Computed values

At the DFT (PBE) level, Hf2MoWO10 (Cm) (remark: doubtful: it includes the strain energy of another functional's geometry) shows a mixing enthalpy with respect to Pm HfWO5 and Pm HfMoO5 of 1.430 meV per atom.